First-principles data

| Compound | System | Theory | Remark | Mean length of the stretching bonds [Å] |
|---|---|---|---|---|
| hydroxylated α-cristobalite SiO2(101) (single silanols, 4.9 OH/nm²) | band of the Si-O stretch of OH bonded to Si (mixed with the motion of the slab's own bonds; bend of OH bonded to Si; the higher in wavenumber of 2 such; one mode per cell), 1.6 nm² cell | HSE06-D3(BJ) | - | 1.626 |
| Si(110) slab with H atoms on the remaining surface sites | band of the Si-Cl stretch of Cl bonded to Si (mixed with the motion of the slab's own bonds; one mode per cell) at the reacting site after the step SiHCl3(g) → SiHCl2* + Cl* (at two bonded surface atoms (bare Si and bare Si)), 1.3 nm² cell | GGA-PBEsol | the product may have lower forms | 2.090 |